Calculated properties

According to DFT-r2SCAN, HfBeB [P63/mmc] has a cell volume per atom of 11.2 Å^3/atom.